{"compound": "FrGdZnS₃", "space_group": "#63", "method": "r²SCAN+rVV10 shifted to the HSE06 gap", "absorption threshold for vertical transitions at α = 1 μm⁻¹ [eV]": 3.76, "calculated absorption edge offset above Eg [eV]": 0.13, "absorption threshold for vertical transitions at α = 10 μm⁻¹ [eV]": 4.01, "coefficient of direct absorption for 589 nm light [per μm]": 0.00, "ideal solar cell efficiency for a 0.5 μm thick absorber with direct absorption only [%]": 0.4}
{"compound": "PdGeTeO₆", "space_group": "#163", "method": "r²SCAN shifted to the HSE06 gap", "absorption threshold for vertical transitions at α = 1 μm⁻¹ [eV]": 3.45, "calculated absorption edge offset above Eg [eV]": 0.07, "absorption threshold for vertical transitions at α = 10 μm⁻¹ [eV]": 3.50, "coefficient of direct absorption for 589 nm light [per μm]": 0.00, "ideal solar cell efficiency for a 0.5 μm thick absorber with direct absorption only [%]": 1.4}
{"compound": "CsYCdBr6", "space_group": "P312", "method": "r²SCAN+rVV10 shifted to the HSE06 gap", "absorption threshold for vertical transitions at α = 1 μm⁻¹ [eV]": 4.77, "calculated absorption edge offset above Eg [eV]": 0.11, "absorption threshold for vertical transitions at α = 10 μm⁻¹ [eV]": 5.12, "coefficient of direct absorption for 589 nm light [per μm]": 0.00, "ideal solar cell efficiency for a 0.5 μm thick absorber with direct absorption only [%]": 0.0}
{"compound": "TlMgPO₄·6H₂O", "space_group": "#31", "method": "r²SCAN shifted to the HSE06 gap + SOC", "absorption threshold for vertical transitions at α = 1 μm⁻¹ [eV]": 5.82, "calculated absorption edge offset above Eg [eV]": 0.11, "absorption threshold for vertical transitions at α = 10 μm⁻¹ [eV]": 5.88, "coefficient of direct absorption for 589 nm light [per μm]": 0.00, "ideal solar cell efficiency for a 0.5 μm thick absorber with direct absorption only [%]": 0.0}
{"compound": "Yb₂O₂(CN₂)", "space_group": "#164", "method": "r²SCAN shifted to the HSE06 gap", "absorption threshold for vertical transitions at α = 1 μm⁻¹ [eV]": 4.10, "calculated absorption edge offset above Eg [eV]": 0.09, "absorption threshold for vertical transitions at α = 10 μm⁻¹ [eV]": 4.45, "coefficient of direct absorption for 589 nm light [per μm]": 0.00, "ideal solar cell efficiency for a 0.5 μm thick absorber with direct absorption only [%]": 0.0}
{"compound": "C₃H₅N₃S", "space_group": "#14", "method": "r²SCAN+rVV10 shifted to the HSE06 gap", "absorption threshold for vertical transitions at α = 1 μm⁻¹ [eV]": 4.46, "calculated absorption edge offset above Eg [eV]": 0.02, "absorption threshold for vertical transitions at α = 10 μm⁻¹ [eV]": 4.51, "coefficient of direct absorption for 589 nm light [per μm]": 0.00, "ideal solar cell efficiency for a 0.5 μm thick absorber with direct absorption only [%]": 0.0}
{"compound": "pseudobrookite-type CoTi₂O₅", "method": "r²SCAN+U shifted to the HSE06 gap", "absorption threshold for vertical transitions at α = 1 μm⁻¹ [eV]": 3.58, "calculated absorption edge offset above Eg [eV]": 0.40, "absorption threshold for vertical transitions at α = 10 μm⁻¹ [eV]": 4.07, "coefficient of direct absorption for 589 nm light [per μm]": 0.00, "ideal solar cell efficiency for a 0.5 μm thick absorber with direct absorption only [%]": 1.1}
{"compound": "C₈H₈N₄O₂S", "space_group": "#9", "method": "r²SCAN+rVV10 shifted to the HSE06 gap", "absorption threshold for vertical transitions at α = 1 μm⁻¹ [eV]": 4.80, "calculated absorption edge offset above Eg [eV]": 0.05, "absorption threshold for vertical transitions at α = 10 μm⁻¹ [eV]": 4.80, "coefficient of direct absorption for 589 nm light [per μm]": 0.00, "ideal solar cell efficiency for a 0.5 μm thick absorber with direct absorption only [%]": 0.0}
{"compound": "(H3O)2SnCl6·8H2O", "space_group": "P21/c", "method": "r²SCAN+rVV10 shifted to the HSE06 gap", "absorption threshold for vertical transitions at α = 1 μm⁻¹ [eV]": 4.94, "calculated absorption edge offset above Eg [eV]": 0.28, "absorption threshold for vertical transitions at α = 10 μm⁻¹ [eV]": 5.19, "coefficient of direct absorption for 589 nm light [per μm]": 0.00, "ideal solar cell efficiency for a 0.5 μm thick absorber with direct absorption only [%]": 0.0}
{"compound": "Tl₂Ca(CO₃)₂", "space_group": "#166", "method": "r²SCAN+rVV10 shifted to the HSE06 gap", "absorption threshold for vertical transitions at α = 1 μm⁻¹ [eV]": 4.95, "calculated absorption edge offset above Eg [eV]": 0.02, "absorption threshold for vertical transitions at α = 10 μm⁻¹ [eV]": 5.00, "coefficient of direct absorption for 589 nm light [per μm]": 0.00, "ideal solar cell efficiency for a 0.5 μm thick absorber with direct absorption only [%]": 0.0}
{"compound": "beta-BiTaO₄", "method": "r²SCAN shifted to the HSE06 gap + SOC", "absorption threshold for vertical transitions at α = 1 μm⁻¹ [eV]": 4.05, "calculated absorption edge offset above Eg [eV]": 0.19, "absorption threshold for vertical transitions at α = 10 μm⁻¹ [eV]": 4.33, "coefficient of direct absorption for 589 nm light [per μm]": 0.00, "ideal solar cell efficiency for a 0.5 μm thick absorber with direct absorption only [%]": 0.0}
{"compound": "Ni(NO3)2", "space_group": "R-3", "method": "r²SCAN+U shifted to the HSE06 gap", "absorption threshold for vertical transitions at α = 1 μm⁻¹ [eV]": 5.27, "calculated absorption edge offset above Eg [eV]": 0.34, "absorption threshold for vertical transitions at α = 10 μm⁻¹ [eV]": 5.75, "coefficient of direct absorption for 589 nm light [per μm]": 0.00, "ideal solar cell efficiency for a 0.5 μm thick absorber with direct absorption only [%]": 0.0}
{"compound": "RbAlF₄", "space_group": "#140", "method": "r²SCAN shifted to the HSE06 gap", "absorption threshold for vertical transitions at α = 1 μm⁻¹ [eV]": 9.64, "calculated absorption edge offset above Eg [eV]": 0.24, "absorption threshold for vertical transitions at α = 10 μm⁻¹ [eV]": 10.68, "coefficient of direct absorption for 589 nm light [per μm]": 0.00, "ideal solar cell efficiency for a 0.5 μm thick absorber with direct absorption only [%]": 0.0}
{"compound": "SrFe₂O₄", "space_group": "#14", "method": "r²SCAN+U shifted to the HSE06 gap", "absorption threshold for vertical transitions at α = 1 μm⁻¹ [eV]": 4.53, "calculated absorption edge offset above Eg [eV]": 0.02, "absorption threshold for vertical transitions at α = 10 μm⁻¹ [eV]": 4.65, "coefficient of direct absorption for 589 nm light [per μm]": 0.00, "ideal solar cell efficiency for a 0.5 μm thick absorber with direct absorption only [%]": 0.0}
{"compound": "Eu2SiO4(CO3)", "space_group": "P-1", "method": "r²SCAN shifted to the HSE06 gap", "absorption threshold for vertical transitions at α = 1 μm⁻¹ [eV]": 2.93, "calculated absorption edge offset above Eg [eV]": 0.04, "absorption threshold for vertical transitions at α = 10 μm⁻¹ [eV]": 2.99, "coefficient of direct absorption for 589 nm light [per μm]": 0.00, "ideal solar cell efficiency for a 0.5 μm thick absorber with direct absorption only [%]": 5.3}
{"compound": "ZnNpF₆·3H₂O", "space_group": "#15", "method": "r²SCAN shifted to the HSE06 gap", "absorption threshold for vertical transitions at α = 1 μm⁻¹ [eV]": 3.93, "calculated absorption edge offset above Eg [eV]": 0.04, "absorption threshold for vertical transitions at α = 10 μm⁻¹ [eV]": 6.15, "coefficient of direct absorption for 589 nm light [per μm]": 0.00, "ideal solar cell efficiency for a 0.5 μm thick absorber with direct absorption only [%]": 0.0}